At the B2GP-PLYP-D3(BJ)//ωB97X-D3(BJ) level, the gas-phase dissociative ionization e⁻ + RuCpMe(CO) → RuCp(CO) + CH3⁺ + 2 e⁻ (remark: not checked against measurements) shows a thermochemical threshold at 0 K of 12.38 eV.

At the B2GP-PLYP-D3(BJ)//ωB97X-D3(BJ) level, the gas-phase dissociative electron attachment e⁻ + NEtMe2 → NMe2 + C2H5⁻ (parent molecule: ethyldimethylamine) (remark: not checked against measurements) shows a thermochemical threshold at 0 K of 3.52 eV.

According to DD-r2SCAN, interstitial B in 4H-SiC (space group P63mc) (net spin 1 μB at charge 0 and 0 μB at charge -1) (remark: one charge is never the lowest (negative U); such values missed their lab check) has a vertical absorption energy for exciting an electron from the defect at charge -1 to the conduction band of 1.79 eV, a vertical PL energy, valence band hole captured by the defect at q = -1 of 1.71 eV and a vertical photoionization energy for hole emission from charge state 0 of 3.46 eV.

According to HSE06-D3(BJ)//r2SCAN+rVV10, the ligand transfer Cl* + CH3COOH → CH3COO* + HCl, which hands CH3COO to a top Hf atom (originally bonded to 4 O and 3 Cl) on surface-chlorinated monoclinic HfO2(-111) (Cl coverage: 9.2 atoms/nm²) (lateral cell area of 1.31 nm²) (remark: not checked against measurements; includes the strain of a crowded layer) has a ΔE_ads before reaction (negative if bound) of -0.64 eV and a reaction energy ΔE = E(separated products) − E(separated reactants), lowest-energy surface structure found of -0.56 eV.

According to RPBE//rev-vdW-DF2, the splitting of surface-bound Al(C2H5)(acac) into Al(C2H5) and acac adsorbates on the RhAl(110) surface terminated by aluminum and rhodium (acac: acetylacetonate) (remark: the surface itself rearranges; DFT didn't follow the whole path) has a reaction barrier measured from the adsorbed reactant of 1.10 eV.

At the RPBE level, pseudomorphic Re on bare cubic TaN(100) (remark: the same calculation in r2SCAN+rVV10 missed its lab check on wetting; depends on the slab's thickness, as the crystal is unstable; includes a change of the substrate itself; a soft, vacancy-free slab, unlike the real crystal; the slab's layers can slide, which moves energies by 0.2 eV) shows a formation energy per atom of monolayer 1 relative to the unstrained bulk metal (negative = wetting) of 1.76 eV, a change in surface energy on adding the first monolayer, relative to the bulk metal of 2.93 J/m2 and a cohesive energy per atom of the first monolayer on the substrate, including film–substrate bonding, vs. free atoms (positive = bound) of 5.29 eV.

According to harmonic transition-state theory on RPBE//rev-vdW-DF2, the reaction Hf(N(CH3)2)(NH)* → Hf(N(CH3)2)N* + H* on Hf/N-terminated HfN(100) (remark: the program warned about an electronic state; the barrier may be too low, as DFT didn't follow the whole path) has a base-10 logarithm of the forward reaction rate constant in s⁻¹ at 200 °C of 1.0, a base-10 logarithm of the forward reaction rate constant in s⁻¹ at 300 °C of 3.1, a base-10 logarithm of the forward reaction rate constant in s⁻¹ at 400 °C of 4.5 and a log10 of the reverse rate constant in s⁻¹ at 300 °C, per site at unit coverages of 6.2.

At the DFT-PBEsol level, the polar Pca2₁ phase of Hf0.5Zr0.5O2 with 3.12 cat.% Be and compensating vacancies on 1.56% of O sites ((001) film, 0% epitaxial strain, one Zr16Hf15BeO63 SQS supercell) (remark: not checked against measurements) shows a unit-cell parameter a of 5.237 Å, a lattice constant b of 5.033 Å and a lattice parameter c of 5.073 Å.

According to r2SCAN ΔSCF on r2SCAN+rVV10 geometries, a C atom (in C4H10Al; bonded to 2 H, C and Al; one of 2 alike) of the adsorbed product of the step O-H* + AlEt3 → O-AlEt2* + C2H6 on hydroxylated α-Al2O3(0001) (15.3 bridging OH/nm²) (adsorbed at an areal density of 0.73/nm²) (remark: not checked against measurements; the product may have lower forms) has a C 1s core-level shift vs. C bonded to 2 H, C and Al in gas-phase Al(C2H5)3 of -1.76 eV, an initial-state part of the C 1s shift (relative to C bonded to 2 H, C and Al in gaseous AlEt3) of -0.98 eV and a final-state (screening) part of the C 1s shift (relative to C bonded to 2 H, C and Al in gaseous AlEt3) of -0.78 eV.

According to r2SCAN+rVV10, a 6-atom Cu cluster on β-Si3N4(0001) with 6.0 Si-H and 6.0 NH per nm² (lowest form found, unreacted with the surface) (remark: this method missed its lab check; rests on an intact structure that is metastable against reacting with the surface) has an Eb/n relative to isolated adatoms (positive = attractive) of 1.58 eV, an energy required to detach a single atom from the cluster onto the bare surface as an isolated adatom of 2.62 eV, an excess energy per atom relative to the bulk metal of 1.67 eV, a cluster binding energy per atom with respect to atoms in vacuum (> 0 if bound) of 2.47 eV, an energy cost of dividing into two surface-bound clusters with 4 and 2 atoms of 2.31 eV and an energy cost of dividing into two surface-bound clusters with 3 and 3 atoms of 3.17 eV.

At the detailed balance with unit sticking on optB88-vdW//rev-vdW-DF2 level, Al(CH3CH(CH2)CH3)2F adsorbed on Al-terminated γ-TiAl(110) (remark: the same calculation in rev-vdW-DF2 missed its lab check on binding energies) shows a log10(kd/s⁻¹) for desorption at 200 °C of 0.7, a log10(kd/s⁻¹) for desorption at 300 °C of 3.8 and a log10(kd/s⁻¹) for desorption at 400 °C of 6.0.

According to DFT-HSE06, the C interstitial in GeAsSe (space group Pnna, #52) (μi = μi(pure element) for every species) (remark: a lower state may be missing; not checked against measurements) has a formation energy for EF in the middle of the band gap of 3.35 eV, a most stable charge state with the Fermi level at midgap of 0.00 e, a formation energy in the +1 charge state with the Fermi level at the valence band maximum of 2.39 eV, a formation energy in the 0 charge state with the Fermi level at the valence band maximum of 3.35 eV and a formation energy in the -2 charge state with the Fermi level at the valence band maximum of 6.94 eV.

At the harmonic transition-state theory on optB88-vdW//rev-vdW-DF2 level, the reaction Al(CH3)* → Al* + CH3* on Al-terminated Al3Ta(110) (remark: the same calculation in rev-vdW-DF2 missed its lab check on barriers) shows a base-10 logarithm of the forward reaction rate constant in s⁻¹ at 200 °C of 6.0, a base-10 logarithm of the forward reaction rate constant in s⁻¹ at 300 °C of 7.0, a base-10 logarithm of the forward reaction rate constant in s⁻¹ at 400 °C of 7.7 and a log10 of the reverse rate constant in s⁻¹ at 300 °C, per site at unit coverages of 6.2.

According to transition-state theory on optB88-vdW//r2SCAN+rVV10, the reaction Ru(chd)(CO)3 → Ru(chd)(CO)2* + CO* (Ru(chd)(CO)3 = tricarbonyl(1,3-cyclohexadiene)ruthenium) at a full inhibitor layer of butanethiol (bound by BuSH → C4H9S* + ½ H2; 5.7 per nm²) on bare (0001) face of ruthenium (in-plane cell area 1.57 nm², pressure of the gas 10 Pa) (remark: not checked against measurements; from a constrained structure, not a true saddle; the inhibitors move aside, over an unknown barrier; the top may be a constrained point on the way into the layer; with estimated vibrations) has an Arrhenius activation energy referenced to the adsorbed state at 250 °C of 3.70 eV, a log10 of the forward rate constant from the adsorbed state (s⁻¹) at 250 °C of -23.6 and a decadic logarithm of the reaction probability per incident molecule at 250 °C of -36.8.

At the CCSD(T)//ωB97X-D3(BJ) level, the gas-phase dissociative ionization e⁻ + Zn(CF3) → Zn + CF3⁺ + 2 e⁻ (remark: not checked against measurements) shows a thermochemical threshold at 0 K of 9.80 eV.

According to ωB97M-V/SMD//B3LYP-D4, the Si-N cleavage reaction in the SiN_x wet etch by aqueous H3PO4 (model cluster Si(OH)3-NHSiF3) (3 additional explicit water molecules, 1 M etchant, associative mechanism) (remark: this method missed its lab check; ωB97M-V's Si-N barriers are far below those from measured etch rates) has an in vacuo electronic energy contribution to the free energy of activation at 25 °C of -35.2 kJ/mol, an implicit solvation contribution to the free energy barrier at 25 °C of 31.9 kJ/mol, a ΔZPE term of the free-energy barrier ΔG‡ at 25 °C of 9.5 kJ/mol, a thermal correction to ΔH‡ at 25 °C (ZPE not included) of -5.1 kJ/mol and a −TΔS‡ at 25 °C of 68.6 kJ/mol.

At the DD-r2SCAN level, Al on a lattice site adjacent to the Ni interstitial in c-Si (lowest-energy configuration for each charge state) shows an Ω_rel at q = 0 of 11.0 Å^3, a biaxial strain coefficient of the defect formation energy ((001) plane, tensile positive), lowest value over all orientations, charge state 0 of -102 meV/%, a largest (most positive or least negative) strain derivative of the formation energy among defect orientations, (001) biaxial tension, q = 0 of -54 meV/%, a strain sensitivity of the defect formation energy under [110] uniaxial tensile stress, signed minimum over orientations (q = 0) of -60 meV/% and a rate of change of the formation energy with uniaxial-stress tensile strain along [110], q = 0, highest value over orientations of 12 meV/%.

According to scalar-relativistic r2SCAN, a pair of neutral Ne and Zn atoms in vacuum (energies in the center-of-mass system, collision at zero impact parameter, lowest state found) (remark: not checked against measurements) has a r_min(E = 1000 eV) of 0.4179 Å and a r_min(E = 3000 eV) of 0.2741 Å.

At the r2SCAN + Boltzmann transport with electron-phonon scattering level, AuCu3-type YSn3 (remark: this method missed its lab check; the phonons aren't converged) shows a ρph(295 K) of 28.1 μΩ·cm and an electron mean free path λ at 295 K, from the ρλ product and the phonon-limited resistivity of 3.24 nm.

According to one-shot HSE06 on r2SCAN+rVV10 orbitals and geometries, a free-standing (001) film of 10 cation layers cut from rutile (P42/mnm) TiO2 (2×2 cell, with 2 × (O replaced by 2 F) on each face per 84 Å² cell) (remark: not checked against measurements; one-shot gaps come out too wide in this compound; the k-mesh can miss a band edge) has an electron affinity measured from the bulk EC to the mean of the two surface vacuum levels of 4.46 eV.

According to DFT-r2SCAN, a Ga atom (bonded to 5 O; 3.97 Å from the defect) at interstitial H (charge -1; as H on metal; nearest metals Ga at 1.7 Å, Ga at 1.8 Å, Ga at 2.3 Å, Ga at 2.8 Å and In at 3.3 Å) in a-InGaO (In:Ga = 1:5) (remark: such values missed their lab check; a learned potential made the glass; usually not the lowest form at this charge) has a ⁷¹Ga quadrupole coupling constant (C_Q) of -15.5 MHz and an asymmetry parameter of the nuclear quadrupole interaction of 0.32.

According to DFT-r2SCAN, an In atom (bonded to 5 O; 3.55 Å from the defect) at an O vacancy (charge 0; the missing O was bonded to 1 In, 1 Ga and 2 Zn; nearest metals Zn at 1.7 Å, In at 1.7 Å, Ga at 2.0 Å, Zn at 2.4 Å and Zn at 3.5 Å) in amorphous In-Ga-Zn-O (In:Ga:Zn = 2:1:3) (remark: not checked against measurements; a learned potential made the glass; it may ionize in a larger cell; includes a lasting rearrangement of the glass; with the core hole its sign may differ) has an initial-state In 1s core-level binding energy shift relative to the In average in the defect-free film of -0.47 eV and an initial-state contribution to the In 1s binding energy shift, referenced to the same atom with no defect present of -0.49 eV.

At the PBE0-D3(BJ)//ωB97X-D3(BJ) level, the loss of F⁻ from C2F5CH2OH on gas-phase electron attachment to leave neutral CF3CFCH2OH (parent molecule: 2,2,3,3,3-pentafluoro-1-propanol) (remark: not checked against measurements) shows a thermochemical threshold at 0 K of 1.64 eV.

According to DFT-HSE06, Rh at the W position in 2H-WS2 (space group P63/mmc, #194) (remark: a charge may not be stable; a lower state may be missing) has a lowest value of q among the stable charge states of -2 e.

At the r2SCAN-D4//ωB97X-D3(BJ) level, the gas-phase dissociation BMe2F → BMe2 + F (remark: not checked against measurements) shows a BDE at 0 K of 7.12 eV.

At the r2SCAN+rVV10 level, one CH4 molecule on free-standing graphene with a six-atom hole (one ring) whose 6 rim atoms are replaced by N (in its physisorption well) (remark: the molecule can also react with the sheet) shows a centre-of-mass height above the mid-plane of the sheet of 2.31 Å, an in-plane radial distance r of the center of mass from the defect center of 0.02 Å, a molecular Bader charge of -0.01 e, a shortest contact distance d_min from H in the molecule to N in the sheet of 3.07 Å, a longest C-H bond length in the molecule of 1.092 Å and a maximal single-atom displacement in the host sheet of 0.01 Å.

At the BEEF-vdW on rescaled rev-vdW-DF2 geometries level, Hf in place of one Si atom 1.5 Å below the Si-terminated IrSi(011) surface (axes b < a < c) (remark: the same calculation in rev-vdW-DF2 missed its lab check on pure metals; a whole plane shifted sideways, so it may depend on the slab's size; reference state: a whole plane shifted sideways, so it may depend on the slab's size) shows an impurity segregation energy, E(this site) − E(same site type 4.5 Å deep) of 0.09 eV.

At the r2SCAN+rVV10 level, bismuth cluster (n = 6) on a monolayer WSe2 support (most stable structure that is 3D or stands on the surface) shows a shortest Bi-Bi bond length in the cluster of 3.01 Å, a min. distance to a surface selenium atom of 3.71 Å, a Q_Bader of the cluster of 0.17 e, a Hirshfeld net spin population N↑ − N↓ of the cluster of 0.0 μB and an adhesion energy relative to the free cluster frozen in its supported geometry (positive = bound) of 1.00 eV.

At the PBEsol on r2SCAN+rVV10 geometries level, a free-standing (-111) slab of monoclinic (P21/c) HfO2 with 6 cation layers (bare, doped with 1 Si for Hf per 44 Å² cell, dopants in the second cation layer) (remark: the same calculation in r2SCAN+rVV10 missed its lab check) shows a Si segregation energy relative to the slab centre (negative if favourable) of -0.051 eV per Si.

At the r2SCAN molecular dynamics level, the Ge knock-on in ordered Si0.5Ge0.5 (space group F-43m, #216) (single 17.2 eV recoil event, 4 Si nearest neighbours, 144-atom supercell at 0 K, initial velocity ~3° from [100] and 52° from the vector to one of those neighbours, aimed to miss the Si atom 4.2 Å ahead by 1.8 Å) shows a kinetic energy of the primary knock-on atom at 58.97 fs of 5.65 eV, a kinetic energy of the primary knock-on atom at 91.11 fs of 0.21 eV, a kinetic energy of the primary knock-on atom at 135.39 fs of 0.09 eV, a kinetic energy of the primary knock-on atom at 199.98 fs of 0.63 eV, a kinetic energy of the primary knock-on atom at 297.82 fs of 0.22 eV and a kinetic energy of the primary knock-on atom at 446.87 fs of 0.14 eV.

At the r2SCAN+rVV10 level, HfCl4 adsorbed on GaN(10-10), with one F on each top Ga and one H on each top N (coverage 1.01 per nm², reacted: HfFCl4 (with F from the surface, on F and Ga)) (remark: not checked against measurements; other products may be lower) shows an energy of reactive adsorption from the gas phase, negative for exothermic adsorption of -1.72 eV.

According to PBEsol + defect scattering theory, the N interstitial in Al6Re (space group Cmcm, #63) (remark: not checked against measurements; only the initial slope, as a whole at.% may add far less) has a direction-averaged residual resistivity per atomic percent in the dilute limit of 44.9 μΩ cm per at.%.